Simulation summary

| compound | space group | case | functional | remark | result | experiment |
|---|---|---|---|---|---|---|
| an O vacancy with added 2 H near the interface of Al2O3 on cation-terminated In0.5Ga0.5As(001) | - | 0.1 Å into the In0.5Ga0.5As from interface 1, the upper cation-terminated (001) face of In0.5Ga0.5As against Al2O3 | HISS | one site in one model; one charge is only metastable; the same calculation in HSE06 missed its lab check | (+2/+1) charge transition level above the VBM of In0.5Ga0.5As 1.16 eV | - |
| the reaction SiH3N(CH3)2* → N(CH3)2* + SiH3* on Si-terminated PtSi(011) (axes b < a < c) precovered with 3.8 CH2CHCH2 per nm² | - | 1.58 nm² cell | harmonic transition-state theory on optB88-vdW//rev-vdW-DF2 | the same calculation in rev-vdW-DF2 missed its lab check on clean surfaces' barriers; any barrier to entering the layer is left out; may be too fast, as any rise to the separated fragments isn't counted | log10 γ (reaction probability per gas-phase collision with the surface, no blocking by the layer, 300 °C) -4.5 | - |
| titanium(III) nitride | Fm-3m, No. 225 | cleavage through a sheet of Nb on Ti sites in the (100) plane, 1 Nb per 4 primitive 2D cells (2.79 nm⁻²), neutral cell, 2.12 Å interlayer gap at the cut, mixed Ti/N termination on both sides, Nb at the relaxed free surface after fracture | DFT (r2SCAN) | - | work function Φ (of the face with Nb) 2.8 eV | - |
| zinc-blende gallium monophosphide | F-43m, No. 216 | Be_Ga defect | r²SCAN with HSE06 band edges + a hydrogenic model with r²SCAN's band mass | this method missed its lab check | acceptor level (-1/0) above Ev 0.06 eV; acceptor level (-1/0) below Ec 2.20 eV | GaP (F-43m): defect level above the valence band = 57 meV (for Be, acceptor, Ga site, low temperature); GaP (zincblende, F-43m): defect level above the valence band = 0.0566 eV (for Be, shallow acceptor, Ga site) |
| amorphous phase of In-Ga-Zn-O with 2:1:1 cation stoichiometry | - | O atom (bonded to 3 In and 1 Zn; 2.52 Å from the defect) at interstitial H (charge +1; as a hydroxyl; nearest metals Zn at 2.5 Å, In at 2.5 Å, Ga at 2.7 Å, In at 2.7 Å and In at 2.9 Å) | HSE06 on r²SCAN geometries | such values missed their lab check; a learned potential made the glass; includes a lasting rearrangement of the glass | electric quadrupole coupling constant C_Q of the O-17 nucleus 1.81 MHz | - |
| one W adatom on strained Pt(111) (εxx = εyy = +1.5%) | - | - | DFT-PBEsol | - | shortest distance to an Pt atom at the most stable adsorption site 2.32 angstrom; Δz from the clean surface's topmost atom, at the most stable binding site 1.47 angstrom; Bader partial charge at the energetically preferred site 1.05 e; absolute Hirshfeld spin moment of the adatom at its most stable site 0.00 Bohr magnetons; E(hcp) − E(fcc) 0.156 eV | - |
| amorphous phase of In-Ga-Zn-O with 1:3:2 cation stoichiometry | - | O atom (bonded to 1 In and 2 Zn; 2.77 Å from the defect) at an O vacancy (charge +2; the missing O was bonded to 2 In, 1 Ga and 1 Zn; nearest metals Zn at 2.2 Å, In at 2.3 Å, In at 2.3 Å, Ga at 2.9 Å and Ga at 3.2 Å) | DFT (r2SCAN) | such values missed their lab check; a learned potential made the glass | electric quadrupole coupling constant C_Q of the O-17 nucleus 3.24 MHz; quadrupolar asymmetry 0.81 | - |
| vanadium(III) nitride | P-6m2, No. 187 | vacancy-assisted bismuth migration, replacing nitrogen, with a nitrogen-site vacancy as its partner | RPBE on r²SCAN geometries | not checked against measurements; a structure wasn't relaxed in its final electronic state; an upper bound; activation energies built on it missed their lab check | migration barrier in all three dimensions 3.89 eV; energy of the highest solute–vacancy exchange transition state above the lowest-energy solute–vacancy pair 1.53 eV | - |
| interstitial O near the a-HfO2/a-SiO2 interface | - | 1.3 Å into the amorphous HfO2 from interface 1, bonded to 3 Hf at charge +1, bonded to 1 Hf + 1 Si at charge -2, Fermi level at the VBM of amorphous HfO2, against O2 molecules | DFT (r2SCAN) | one site in one model; the defect moves or rebonds away from this site; not checked against measurements | formation energy of the defect with charge q = 0 1.19 eV | - |
| the reaction Al(CH3CH(CH2)CH3)3* → Al(CH3CH(CH2)CH3)2* + CH3CH(CH2)CH3* on Al/Ni-terminated NiAl(110) precovered with 1.8 acac per nm² | - | 1.64 nm² cell, acac: acetylacetonate | optB88-vdW//rev-vdW-DF2 | the same calculation in rev-vdW-DF2 missed its lab check on clean surfaces' barriers | ETS − EIS, with the adsorbed reactant as initial state 0.27 eV; ETS − E(gas-phase reactant) -1.25 eV; ETS(covered) − ETS(clean), both relative to the gas phase -0.02 eV | - |
| bixbyite In2O3 | Ia-3 | Si on In's site next to interstitial O, charge +2, C1 symmetry, atom: the defect's O, with 1 O and 1 Si as neighbours | DFT (r2SCAN) | - | maximum eigenvalue of the atom's 3×3 on-site Hessian block (all other atoms frozen) 31.7 eV/Å²; middle eigenvalue of the on-site force-constant matrix with all other atoms held fixed 15.4 eV/Å²; minimum principal value of the onsite force-constant tensor Φii (all other atoms clamped) 4.76 eV/Å² | - |
| solid Zn4(C5H9O2)4(Et)4 (C5H9O2 has SMILES [O-]CC1CCCO1) | - | molecular crystal, space group I41/a, 2 formula units per primitive cell | rev-vdW-DF2 | - | density 1.534 g cm⁻³; lattice constant a 17.240 Å; lattice constant c 11.396 Å; frequency of the lowest optical mode at the Γ point 15 cm⁻¹ | - |
| InGaZnO4 in the amorphous phase | - | O atom (neighbours Ga at 1.82 Å (which has 4 O), Ga at 1.89 Å (4 O), In at 2.12 Å (6 O); 2.58 Å from the defect) at interstitial H (charge -1; as H on metal; nearest metals Ga at 1.7 Å, Zn at 1.7 Å, Zn at 2.7 Å, Ga at 3.3 Å and Ga at 3.3 Å) | r²SCAN ΔSCF | not checked against measurements; a learned potential made the glass; usually not the lowest form at this charge; includes a lasting rearrangement of the glass; without the cell's charged background, about 0.2 eV higher per unit of positive charge | O 1s XPS binding energy shift vs. the mean over O atoms in the defect-free film -0.14 eV | - |
| Hf0.5Zr0.5O2 (polar orthorhombic Pca2₁) doped with Ho on 12.5% of the cation sublattice and charge-balanced by vacancies on 3.12% of O sites | - | at zero stress, single quasirandom Hf14Zr14Ho4O62 supercell without domain walls, tensor axes: 1 long axis, 3 along P (P = 0 in fluorite) | DFT-PBEsol | not checked against measurements; functionals disagree widely | e33 -0.63 C m⁻² | - |
| silanol-terminated SiO2 (α-cristobalite, (101) face) with 4.9 single ≡Si–OH sites per nm² | - | C atom (in C8H21HfN2S; bonded to 2 H, N and C; one of 4 alike) of the adsorbed product of the step O-Hf(NEt2)3* + H2S → O-Hf(NEt2)2(SH)* + HNEt2 (earlier: Hf(NEt2)4 binds at O-H and loses NEt2 as HNEt2), coverage = 0.61/nm2 | r²SCAN on r²SCAN+rVV10 geometries | the product may have lower forms | Bader charge on C in the ground state 0.44 e; Bader charge of C with the core hole (hole charge included) -0.73 e; gain in QTAIM electron population of the adsorbate due to the core hole (exaggerates the charge transfer) 0.07; range of initial-state C 1s core-level shifts among like atoms (max − min) 0.32 eV | - |
| the aqueous conversion of [AsO(C6H4O2)]⁻ (trigonal pyramidal, singlet, ligand bound by 2 phenolic O) to [AsO(C6H5O2)(OH)]⁻ (trigonal pyramidal, singlet, ligand bound by 1 phenolic O, protonated at phenolic O) | - | balanced by liquid water; ligand, in any protonation state: catecholate | ωB97M-V/SMD//B3LYP-D4 with no outer waters | not checked against measurements | standard ΔG at 25 °C 14.2 kJ mol⁻¹ | - |
| corundum (aluminium oxide) | - | Al_i defect, spin state with total moment 0 μB for defect charge +1 and 1 μB for defect charge 0, metastable form of the defect at charge +1 | hybrid DFT (HSE06) | - | donor level (0/+1) above Ev 7.06 eV; donor level (0/+1) below Ec 1.05 eV | - |
| monoclinic HfO2 | P21/c | La on Hf's site next to Zr on Hf's site, charge 0, spin 1/2, about C1 symmetry, nucleus: O with 2 Hf at 2.04 to 2.10 Å, 1 O at 2.09 Å and 1 La at 2.36 Å, with the most spin | DD-PBE0 on HSE06 geometries | - | ¹⁷O isotropic hyperfine coupling constant -53.2 MHz; ¹⁷O anisotropic hfi parameter (A∥ − a)/2 -80.4 MHz; nuclear quadrupole coupling constant of ¹⁷O -8.09 MHz; atomic spin population (Voronoi partitioning) 0.485 electrons | - |
| reaction Ni(dmap)2* → Ni(CH3N(CH3)CHCH(CH3)O)(dmap)* + H* on Ni/Si-terminated NiSi(111) precovered with 1.3 dmap per nm² | - | 1.54 nm² cell, dmap: 1-dimethylamino-2-propoxide | harmonic transition-state theory on rev-vdW-DF2 | this method missed its lab check on clean surfaces' barriers; may be too fast, as any rise to the separated fragments isn't counted; further bonds break past the saddle | 200 °C forward rate constant, log10(k/s⁻¹) -2.5; 300 °C forward rate constant, log10(k/s⁻¹) 0.4; 400 °C forward rate constant, log10(k/s⁻¹) 2.4; log10 γ (reaction probability per gas-phase collision with the surface, no blocking by the layer, 300 °C) 0.0 | - |
| gaseous SnMe2 | - | name: dimethyltin | binary-encounter-Bethe (BEB) theory on G0W0 levels//ωB97X-D3(BJ) | not checked against measurements | electron-impact TICS at 70 eV 11.5 Å²; electron-impact TICS at 100 eV 10.7 Å²; electron-impact TICS at 200 eV 7.98 Å²; electron-impact TICS at 500 eV 4.46 Å²; electron-impact TICS at 1000 eV 2.65 Å² | - |
| moly disilicide | I4/mmm, No. 139 | cleavage through a sheet of Sb on Si sites in the (001) plane, C11b structure with 2.44 Sb atoms per nm² (equivalently 1 per 4 2D primitive cells), neutral cell, separation between planes 1.33 Å apart, both cleavage faces terminated by Si | RPBE on rescaled r²SCAN geometries | not checked against measurements | change in relaxed work of separation per Sb atom (bulk-to-surface segregation energy, negative if embrittling) -2.91 eV; relaxed (W_sep − W_sep,pure)/W_sep,pure -25.7 %; energy per unit cross-sectional area to cleave into two relaxed surfaces 3.23 J m-2 | - |
| gaseous BBr3(NHMe2) | - | name: tribromo(dimethylamine)boron | binary-encounter-Bethe (BEB) theory on G0W0 levels//ωB97X-D3(BJ) | not checked against measurements | incident electron energy at maximum ionization cross section 64 eV | - |
| amorphous oxide of In and Zn in the atomic ratio 1:1 | - | O atom (bonded to 1 In and 3 Zn; 3.32 Å from the defect) at interstitial H (charge -1; as a hydroxyl; nearest metals Zn at 2.5 Å, Zn at 2.5 Å, In at 2.6 Å, In at 2.9 Å and In at 3.1 Å) | LAK on r²SCAN geometries | such values missed their lab check; a learned potential made the glass; it may ionize in a larger cell; metals trap two of the electrons, and in HSE06 such forms are almost never as stable as charge +1; includes a lasting rearrangement of the glass | electric quadrupole coupling constant C_Q of the O-17 nucleus -2.54 MHz | - |
| hafnium zirconate | Pc, No. 7 | S_O defect, at an O site coordinated by 2 Hf and 2 Zr (mean distance 2.19 Å), magnetic moment 0 μB in charge state +4 and 1 μB in charge state +3, metastable configuration in charge state +3 | HSE06 + one-dimensional multiphonon theory | it has rearranged away from the named sites; one charge is never the lowest (negative U); the carrier changes its orbital on the way; one vibration describes it poorly; from an extrapolated curve; near or past the s-wave limit, so it only shows fast capture; such values missed their lab check badly, and real capture can be far faster | direct multiphonon-emission cross section for conduction-band electron capture at room temperature, q = +4 6.2e-12 cm²; direct multiphonon-emission cross section for conduction-band electron capture at 150 K, q = +4 1.4e-11 cm²; direct multiphonon-emission cross section for conduction-band electron capture at 450 K, q = +4 3.6e-12 cm²; Cn (300 K, direct multiphonon capture, defect charge q = +4 before capture) 5.3e-05 cm³/s; apparent activation energy for thermally activated electron capture, from σn(T) near 300 K, capture at charge +4 -0.03 eV | - |
| InSb:Ge (F-43m, N_Ge = 9.0×10²⁰ cm⁻³, 6.25% of In sites) | - | periodic doping, neutral charge state, lattice vectors held at pristine r2SCAN+rVV10 values, SOC off | TASK on r²SCAN geometries | the same calculation in HSE06 missed its lab check; the sampled k-points may miss some valleys | blue shift of the absorption edge of the undoped host at the same electron concentration in jellium 1.194 eV; electron optical mass in the jellium-doped pure host at equal carrier density 0.213 mₑ; unscreened free-carrier plasma energy of the undoped crystal with as many electrons and a uniform neutralising background 2.41 eV | - |
| clean (10-10) facet of AlN | - | ordered monolayer of the carboxylic acid C3H6O2 (R-COOH → RCOO* + H*, R = ethyl, H* on a surface anion), 4.32 molecules/nm², 2 per cell | r²SCAN+rVV10 on rev-vdW-DF2 geometries | not checked against measurements | energy of reaction per attached molecule starting from the unfunctionalised substrate and the gas (negative if downhill) -4.37 eV | - |
| germanium | Fd-3m, No. 227 | ordered alloy with Be on 1 of 16 Ge sites, neutral Ge15Be supercell, space group F-43m, (111)[11-2] shear, all other stress components relaxed | DFT (r2SCAN) | - | strain energy at 42% shear strain 277.3 meV/atom | - |
| Co | P63/mmc | step along [0001] on the (10-10) surface, unreconstructed, terrace ending in a close pair of planes, one layer high, from the vicinal (6-1-50) surface with terraces 13.5 Å wide, lowest-energy edge termination in PBEsol, whose least coordinated atom is Co with 7 neighbours | DFT-PBEsol | - | step relaxation energy per period (unrelaxed minus relaxed) 57 meV; total coordination deficit per step period relative to the terraces (r_cut = 2.92 Å) 3; repeat distance along the step 3.96 angstrom; step height 2.13 angstrom | - |
| elemental ruthenium | P6_3/mmc, No. 194 | free-standing 2.99 nm thick (0001) film, thickness: 14 atomic layers, top-side adsorbate: ordered F at 7.9 atoms/nm², temperature: 300 K, transport direction: [1-100] | PBEsol on rescaled r²SCAN geometries | not checked against measurements | width-normalised Sharvin conductance GSh/W 53.5 G₀/nm; area-specific ballistic conductance G_bal/A 1.40 ×10¹⁵ S/m²; ballistic conductance per area normalized to the bulk value 0.985; electrical conductivity normalized to the bulk value for the same constant relaxation time 0.819; ballistic conductance normalised by that of the bare film for the same transport direction 0.944 | - |
| SiH3Cl on the Si-terminated CoSi2(111) surface bearing 1.3 N,N′-diisopropylacetamidinate ligands per nm² | - | 1.49 nm² cell, iPr-amd: N,N'-diisopropylacetamidinate | RPBE//rev-vdW-DF2 | the same calculation in rev-vdW-DF2 missed its lab check on clean surfaces; the clean surface's cell may differ in width | adsorption energy penalty vs. the clean surface (positive = weaker binding) 0.29 eV | - |
| amorphous Ga-Zn oxide (Ga:Zn = 1:2) | - | Zn atom (bonded to 3 O and 1 H; to 4 O without the defect; 1.69 Å from the defect) at an O vacancy holding two H (charge 0; as two H on metals; the missing O was bonded to 1 Ga and 3 Zn; nearest metals Ga at 1.7 Å, Zn at 2.2 Å, Zn at 2.4 Å, Zn at 2.5 Å and Zn at 3.3 Å) | DFT (r2SCAN) | not checked against measurements; a learned potential made the glass; includes a lasting rearrangement of the glass; with the core hole its sign may differ | initial-state Zn 1s binding energy relative to the average for zinc in the defect-free film 0.66 eV; Zn 1s binding energy shift without final-state effects, relative to the same atom in the absence of the defect 0.68 eV | - |
| gas-phase abstraction Ti(CH3CH(CH3)O)4 + CH3 → Ti(CH3CH(CH3)O)3(CH3C(CH3)O) + CH4 | - | - | ωB97X-D3(BJ) | - | R_C–H (reacting bond in reactant 1) 1.11 angstrom; Mayer bond order of the reacting C-H bond in the first reactant 0.93; q(Ti) (Hirshfeld, reactant 1) 0.60 e; Hirshfeld partial charge on C at the reaction center of the first reactant 0.04 e | - |